DFT results

Formula & Method & Result \\
\hline
Al(N(CH3)2)Cl2* on Al-terminated Al3Ti(110) & rev-vdW-DF2 & shortest bond from adsorbate Al to surface Ti 2.77 Å; shortest bond from adsorbate Al to surface Al 2.81 Å; shortest bond from adsorbate N to surface Al 2.01 Å; shortest bond from adsorbate Cl to surface Al 2.38 Å; Al-N bond length within the adsorbate 1.99 Å; C-N bond length within the adsorbate 1.48 Å \\
Al(N(CH3)2)Cl adsorbed on Al-terminated γ-TiAl(110) & rev-vdW-DF2 & shortest bond from adsorbate Al to surface Ti 2.62 Å; shortest bond from adsorbate Al to surface Al 2.74 Å; shortest bond from adsorbate N to surface Al 2.02 Å; Al-N bond length within the adsorbate 1.97 Å; C-N bond length within the adsorbate 1.48 Å; Al-Cl bond length within the adsorbate 2.17 Å \\